Computed values

Within PET-OMAD-S (machine-learned potential), PtRuP [F-43m] is found to have a Hill-averaged shear modulus GH of 77.24 GPa, an isotropic Young's modulus in the Voigt–Reuss–Hill (VRH) scheme of 209.7 GPa, an elastic tensor component C11 of 475.4 GPa, an elastic tensor component C12 of 130.0 GPa, an elastic tensor component C44 of 41.98 GPa and a Voigt-Reuss-Hill Poisson ratio ν_VRH of 0.357. Within PET-MAD-S 1.6 (machine-learned potential), Ba2Au6MgTl5 [Pm] is found to have a softest optical mode frequency at q = 0 (negative if unstable) of 22.78 cm⁻¹. Within DFT (PBEsol), Cd3Mg2S3Te2 [I-4m2] (remark: doubtful) is found to have an average high-frequency dielectric constant of 6.354 and an isotropically averaged refractive index n(λ → ∞) of 2.521. In2Cu4TiSc [P4/mmm] (P4/mmm order with 100% unlike pairs) was studied in r2SCAN meta-GGA, where its a-axis lattice constant equals 4.430 Å, its lattice parameter c equals 6.320 Å, its density equals 7.720 g cm⁻³ and its mean nearest-neighbor separation equals 2.701 Å. Sn3Pb3Cd2S8 [Pmm2] (+1.5% uniaxial strain along [100], other dimensions held) was studied in HSE06 hybrid DFT, where its theoretical lowest direct band-gap energy E_dir equals 0.274 eV. Mo2Ba3O9 [R-3m] was studied in GW (G0W0@r2SCAN), where its theoretical lowest direct band-gap energy E_dir equals 3.620 eV. Within LAK, BiCrBr6 [C2] is found to have an electron effective mass of 1.74 m_0. Within r2SCAN meta-GGA, Co3Ru4Mo [Cmm2] (at 3 GPa) is found to have a maximum distance from Co to its first-shell neighbors of 2.705 Å and a relative volume change of -1.082 %. GeSe3 [P2_1/m] was studied in MS2 (remark: doubtful: it includes the strain energy of another functional's geometry), where its E_f equals 0.0 eV/atom. MgAg2SiS4 [Pmn2_1] (on the lattice of Ag2CdSiS4) was studied in PBE0, where its theoretical bandgap energy equals 3.5 eV. Within SevenNet-0 (machine-learned potential), MnNaAs2 [I4/mmm] (at 1.5 GPa) is found to have an atomic volume of 19 Å3/atom. Within r2SCAN meta-GGA, Ti2MgC [R-3m] is found to have an E_f of -0.6 eV/atom. Within WC, Sn2Y2Ba2O [I4/mmm] (remark: doubtful: it includes the strain energy of another functional's geometry) is found to have an E_f of -1.5 eV/atom. Within PET-OMat-S (machine-learned potential), TlSe-type indium monotelluride (-2.4% biaxial strain in the (100) plane) is found to have an E(ε) − E(0) of 4.926 meV per atom and an avg. in-plane stress (+ = tension) of -1.066 GPa. manganese aluminum boride MAB phase (+2.4% biaxial strain in the (100) plane) was studied in PBEsol+SOC, where its net spin moment equals 0.2 μB/atom. Within r2SCAN meta-GGA, BeRb4AsP [P1] is found to have an atomic volume of 37 Å3/atom. Within r2SCAN meta-GGA, UCaSi4 [Pmma] (remark: not the ground state) is found to have a density of states N(E) averaged over approximately EF ± 0.4 eV of 0.765 states/eV per atom, a spin polarization near EF of 30.01 % and a largest single-site spin moment (m_max) of 1.975 μB. Within DFT-LDA, InAu2Sc3 [P4/mmm] is found to have an atomic volume of 19 Å3/atom. ScInSe3 [R3m] (on the lattice of YInSe3) was studied in PET-OMAD-S+D3(BJ) (machine-learned potential), where its elastic tensor component C44 equals 10.87 GPa and its Voigt-Reuss-Hill Poisson ratio ν_VRH equals 0.225. Zn3Hg3Se4Te2 [P3m1] (-3% uniaxial strain along [0001]) was studied in Stillinger-Weber (force field), where its E(ε) − E(0) equals 5.124 meV per atom and its σ (uniaxial, tension positive) equals -1.985 GPa. Within HSE06 hybrid DFT, CoLa2MgC [P4/mmm] is found to have a theoretical bandgap energy of 0.0 eV. Ba3Ag3AlCd2Ge6 [F222] was studied in SCAN+rVV10, where its theoretical bandgap energy equals 0.0 eV. Na2O (sodium oxide) [P-3m1] was studied in r2SCAN meta-GGA (remark: doubtful), where its lattice parameter c equals 4.808 Å. Within PBEsol+DMFT, Fe2S3N [C2/m] (C2/m order with 50% unlike pairs) is found to have a theoretical bandgap energy of 0.0 eV. Hg3CdS4 [P-43m] (+1.5% biaxial strain in the (110) plane) was studied in r2SCAN meta-GGA, where its atomic volume equals 26 Å3/atom. Al2Ni3PdHf2 [P3m1] was studied in HSE06 hybrid DFT, where its theoretical bandgap energy equals 0.0 eV. Within r2SCAN meta-GGA, In2YLaO6 [P4/mmm] is found to have an atomic volume of 14 Å3/atom. YGeTaO6 [P312] (-1% biaxial strain in the (0001) plane) was studied in r2SCAN meta-GGA, where its theoretical lowest direct band-gap energy E_dir equals 4.287 eV. A sheet of ZrS2 (on the lattice of SnS2) was studied in DFT-LDA (remark: without LO-TO splitting), where its ω_max(Γ) equals 341 cm⁻¹. Within MACE-MPA-0+D3(BJ) (machine-learned potential), LiSbO2 [P4/nmm] is found to have an atomic volume of 13 Å3/atom. Within r2SCAN meta-GGA, Sr5Bi2OSe [P4/mmm] is found to have a theoretical bandgap energy of 1.2 eV. Al4PAsBiSb [Pm] was studied in r2SCAN meta-GGA, where its atomic volume equals 26 Å3/atom.